DFT-LDA run on FeCoPt4Ni2 (space group Pmmm, No. 47), 1/1 superlattice finished: N(E) within ~0.4 eV of E_F = 1.273 states/eV per atom, spin polarization around the Fermi energy = -19.79 %, highest spin magnetic moment among all atomic sites = 2.816 Bohr magnetons